Calculated properties

| compound | symmetry | system | functional | remark | formation energy [eV atom⁻¹] |
|---|---|---|---|---|---|
| NbVNi6 | P-6m2 | - | r²SCAN+rVV10 | doubtful: it includes the strain energy of another functional's geometry | -0.2 |
| Sr5Nb4O15 | P-3m1 | - | MACE-MPA-0 (machine-learned potential) | - | -3.0 |
| Hf5Te4 | I4/m | - | rev-vdW-DF2 | doubtful: it includes the strain energy of another functional's geometry | -0.6 |
| CaCuIn2 | Cmcm | - | DFT (LDA) | - | -0.4 |
| MgBe7C4 | P-43m | - | SG4 | - | 0.0 |
| ZrSnS3Se | Pmn21 | 2D sheet, 1-layer-thick film | r²SCAN+D3(BJ)-ATM | - | -1.1 |
| MnFeHfSi2 | I-4m2 | - | DFT (LDA) | doubtful: it includes the strain energy of another functional's geometry | -0.6 |
| RhIn6 | P4/mmm | - | SevenNet-0 (machine-learned potential) | doubtful: it relaxed to a cell whose proportions differ from the given one's by over 8% | -0.2 |
| LiAg3ZrSe4 | P-43m | - | DFT-HSE06 | - | -0.8 |
| Y2ScInN4 | Pmm2 | - | vdW-DF3-opt2 | doubtful: it includes the strain energy of another functional's geometry | -1.4 |
| Co2CuAl3 | P4/mmm | - | DFT-r2SCAN | - | -0.4 |
| NbSn2PtSe8 | P2/m | - | DFT (LDA) | doubtful: it includes the strain energy of another functional's geometry | -0.4 |
| Sr2CuGa | R3m | - | DFT-r2SCAN | - | -0.3 |
| RbNbCl6 | R-3m | - | r²SCAN+SOC | doubtful: it includes the strain energy of another functional's geometry | -1.7 |
| Bi5SbSe3Te6 | Cm | 2D sheet, 1-layer-thick film | rVV10 | - | -0.2 |
| SnPbTi2O6 | I4mm | - | WC | doubtful: it includes the strain energy of another functional's geometry | -2.4 |
| Rh3Co7 | P-6m2 | - | DFT-PBEsol | - | 0.1 |
| Zr2NiIr3 | R-3m | - | mBEEF | - | -0.8 |
| Cd4Au4In3Sn | P-43m | - | DFT-r2SCAN | - | -0.3 |
| Co2Ni3Al3 | Amm2 | - | SOGGA11 | doubtful: it includes the strain energy of another functional's geometry | -0.4 |
| CaPS3 | R-3 | sheet, 1 layer | rVV10 | - | -1.1 |
| Pb3Sn2SSe4 | I4/mmm | - | DFT-HSE06 | doubtful: it includes the strain energy of another functional's geometry | -0.5 |
| Ca2Ag2AlGa5 | Amm2 | - | DFT-r2SCAN | - | -0.4 |
| NaLi2AcP2 | P-3m1 | - | DFT-r2SCAN | - | -1.1 |
| Y6PSb5 | C2/m | - | DFT-PBEsol | - | -1.3 |
| Ca2ScMoO6 | C2/m | - | DFT-r2SCAN | - | -3.1 |
| Pd3Sn | I4/mmm | - | r²SCAN+SOC | doubtful: it includes the strain energy of another functional's geometry | -0.5 |
| La5PSb4 | I4/mmm | - | DFT-HSE06 | doubtful: it includes the strain energy of another functional's geometry | -1.5 |
| MgYPt2 | P4/mmm | - | DFT-HSE06 | doubtful: it includes the strain energy of another functional's geometry | -1.1 |
| KLiNb2O6 | R3 | - | SevenNet-0+D3(BJ) (machine-learned potential) | - | -2.5 |
| In2GaP2As | I-4m2 | - | DFT-HSE06 | - | -0.4 |
| ZrTi2Nb6 | C2/m | - | PET-MAD-S 1.6 (machine-learned potential) | - | 0.0 |